First-principles data

Calculations on the (001) facet of InMo₆Ta₆Mg₄GeC₉ (Cm) with the study of adsorption in HSE06 (starting from r2SCAN's structures) (remark: on one of two sides that nearly tie) yield an energy of oxygen adsorption with the Heyd–Scuseria–Ernzerhof (HSE06) functional of -0.50 eV and an E_ads(C) − E_ads(O) (HSE06) of 3.88 eV.
With the study of adsorption in HSE06 (starting from r2SCAN's structures), we obtain for the (310) facet of Al₂Ag₆Mg (Immm) an energy of oxygen adsorption with the Heyd–Scuseria–Ernzerhof (HSE06) functional of 0.34 eV.